Computed values

Pb3Sn [P-4m2] / DFT (PBE) (remark: without LO-TO splitting) / highest zone-center phonon frequency 131 cm-1